Computed values

1. Cu2Ni2Co(0001) surface (R-3m): RPBE (remark: on (0001), nearest to Cu) barrier to splitting gaseous H2 in RPBE 0.75 eV, transition-state energy for splitting H2 in RPBE 0.75 eV, energy of H2's fragments side by side in RPBE 0.19 eV
2. Ni2ZrSi2(103) surface (I4/mmm): RPBE (remark: on (103), nearest to Ni) barrier to splitting gaseous H2 in RPBE 0.24 eV, barrier to splitting adsorbed H2 in RPBE 0.40 eV, transition-state energy for splitting H2 in RPBE 0.24 eV, energy of H2's fragments side by side in RPBE -0.04 eV